{"formula": "monoclinic ScGe₃Te₆", "sg": "P2₁/m, no. 11", "xc": "r²SCAN+rVV10", "plasma frequency ωp [eV]": 1.61, "rms band velocity at the Fermi level [×10⁵ m/s]": 4.35, "ρ·λ [×10⁻¹⁶ Ω m²]": 86.1, "minimum unscreened plasma frequency [eV]": 0.54, "ħω_p (max) [eV]": 2.60, "product of resistivity and electron mean free path along the most favourable axis [×10⁻¹⁶ Ω m²]": 34.1}
{"formula": "tetragonal HfRhIrGa", "sg": "I4̄m2, no. 119", "xc": "r2SCAN meta-GGA", "plasma frequency ωp [eV]": 5.25, "rms band velocity at the Fermi level [×10⁵ m/s]": 8.84, "ρ·λ [×10⁻¹⁶ Ω m²]": 15.9, "minimum unscreened plasma frequency [eV]": 2.05, "ħω_p (max) [eV]": 8.61, "product of resistivity and electron mean free path along the most favourable axis [×10⁻¹⁶ Ω m²]": 5.93}
{"formula": "rhombohedral FeNi₆Pt₁₂", "sg": "R3̄, no. 148", "xc": "r2SCAN meta-GGA", "plasma frequency ωp [eV]": 3.21, "rms band velocity at the Fermi level [×10⁵ m/s]": 2.47, "ρ·λ [×10⁻¹⁶ Ω m²]": 15.5, "minimum unscreened plasma frequency [eV]": 3.06, "ħω_p (max) [eV]": 3.48, "product of resistivity and electron mean free path along the most favourable axis [×10⁻¹⁶ Ω m²]": 15.4}
{"formula": "hexagonal Sr₅Ga₂Al₃Sn", "sg": "P6̄m2, no. 187", "xc": "r2SCAN meta-GGA", "plasma frequency ωp [eV]": 2.46, "rms band velocity at the Fermi level [×10⁵ m/s]": 4.29, "ρ·λ [×10⁻¹⁶ Ω m²]": 36.7, "minimum unscreened plasma frequency [eV]": 2.20, "ħω_p (max) [eV]": 2.57, "product of resistivity and electron mean free path along the most favourable axis [×10⁻¹⁶ Ω m²]": 33.3}